DFT results

formula	system	theory	remark	co-adsorption energy of both molecules before reaction (negative if bound) [eV]
amorphous SiO2 with 4.1 OH per nm²	etch step (*O)3SiF + HF(g) + NH3(g) → (*O)2SiF2 + *OH + NH3(g) (HF breaking the Si-O back bond, with NH3 as the proton's relay), at a site where one Si atom starts bonded to F at 1.59, O at 1.60, O at 1.63, O at 1.63 Å, 1.45 nm² cell	RPBE//r²SCAN+rVV10	not checked against measurements; a proton is already shared or passed in the adsorbed state; one patch of a glass that a learned potential made; one site of one small amorphous model; the reference surface relaxed to a lower form; the surface is metastable, as it has a lower form	-1.05